DFT results

* Li4Te3S (space group P1): DFT-r2SCAN heat of formation -0.87 eV per atom